Simulation summary

r2SCAN+D3(BJ)-ATM gives C8H18N2Te4 in C2/m a volume of 14.3 Å³ per atom.

MACE-MPA-0 (machine-learned potential) predicts that rhombohedral In6GaN2Sb5 in #160 has a volume of 29.3 Å³ per atom.